DFT results

Task: estimate the r²SCAN+rVV10 result for InBi$_3$ in #21.
Answer: 450 nm reflectance 80 %, 550 nm reflectance 83 %, 633 nm reflectance 85 % and 650 nm reflectance 85 %

Task: estimate the DFT (r2SCAN) result for Rh12IrPt3 in P4/mmm.
Answer: 450 nm reflectance 77 %, 550 nm reflectance 81 %, 633 nm reflectance 82 % and 650 nm reflectance 82 %

Task: estimate the DFT (r2SCAN) result for Sc$_3$Zr$_3$CuTe$_2$ in #189.
Answer: 450 nm reflectance 46 %, 550 nm reflectance 44 %, 633 nm reflectance 52 % and 650 nm reflectance 52 %

Task: estimate the DFT (r2SCAN) result for LaPd$_2$Zn$_3$ in #191.
Answer: 450 nm reflectance 42 %, 550 nm reflectance 51 %, 633 nm reflectance 67 % and 650 nm reflectance 69 %

Q: What does DFT (r2SCAN) give for PdAuZn in #107?
A: The 450 nm reflectance is 55 %, the 550 nm reflectance is 63 %, the 633 nm reflectance is 73 % and the 650 nm reflectance is 75 %.

Q: What does DFT (r2SCAN) give for HfZr$_5$In$_6$ in #71?
A: The 450 nm reflectance is 45 %, the 550 nm reflectance is 45 %, the 633 nm reflectance is 49 % and the 650 nm reflectance is 49 %.

Task: estimate the DFT (r2SCAN) result for CaScAg$_2$ in #123.
Answer: 450 nm reflectance 44 %, 550 nm reflectance 53 %, 633 nm reflectance 56 % and 650 nm reflectance 56 %

Task: estimate the DFT (r2SCAN) result for YCu$_4$Al$_8$ in #139.
Answer: 450 nm reflectance 67 %, 550 nm reflectance 65 %, 633 nm reflectance 63 % and 650 nm reflectance 63 %

Q: What does DFT (r2SCAN) give for Ni2Ru2Ir in P21/m?
A: The 450 nm reflectance is 70 %, the 550 nm reflectance is 70 %, the 633 nm reflectance is 71 % and the 650 nm reflectance is 71 %.

Task: estimate the DFT (r2SCAN) result for ScAu$_4$Al$_3$ in #166.
Answer: 450 nm reflectance 59 %, 550 nm reflectance 62 %, 633 nm reflectance 62 % and 650 nm reflectance 62 %

Q: What does DFT (r2SCAN) give for CrMnIrSi in F-43m?
A: The 450 nm reflectance is 48 %, the 550 nm reflectance is 48 %, the 633 nm reflectance is 46 % and the 650 nm reflectance is 46 %.

Q: What does DFT (r2SCAN) give for Ba$_2$PdCu in #11?
A: The 450 nm reflectance is 42 %, the 550 nm reflectance is 43 %, the 633 nm reflectance is 45 % and the 650 nm reflectance is 46 %.